* orthorhombic HfN3Zr2 [Cmcm], -2% isotropic strain within the (001) plane: LAK average DOS within approximately ±0.4 eV of the Fermi level 0.283 states/eV per atom
* trigonal Mo2SSe7V2 [P3m1]: rev-vdW-DF2 calculated band gap 0.00 eV
* tetragonal HfO5W [I4mm]: r²SCAN volume per atom 19.2 Å^3/atom
* hexagonal IrMn3 [P63/mmc]: PBE+SOC calculated band gap 0.00 eV [expt.: IrMn3 (L12 (AuCu3 type), Pm-3m): band gap 0 eV (metallic, no gap)]
* rhombohedral B2NP [R3m]: TPSS volume per atom 8.9 Å^3/atom
* tetragonal HfSe8TiZr2 [P-4m2]: GGA-PBE E_form -0.98 eV per atom
* GeSi5N8 [I-4], +3% biaxial strain in the (100) plane: GFN1-xTB (tight binding) (remark: doubtful) mh* (harmonic average over directions) 2.393 m₀
* monoclinic AlGaInN5Sc2 [Cm], +1.5% isotropic strain within the (001) plane: GGA-PBE largest Ga–ligand distance in the first coordination shell 2.158 Å, strain perpendicular to the (001) plane -1.258 %
* tetragonal ordered Ga0.4Al0.6Sb [I-4m2], under 6 GPa pressure: GGA-PBE volume per atom 27.3 Å^3/atom
* MgInAlO4 [R3m], at 6 GPa: RPBE mh* (harmonic average over directions) 2.535 m₀
* 6H-PbI2 [P3m1]: rVV10 compression modulus 17 GPa [expt.: PbI2 (P-3m1): bulk modulus 15.3 GPa]
* monoclinic FeMnNi2 [C2/m]: AM05 (remark: not the ground state) magnetic moment 1.39 μB per atom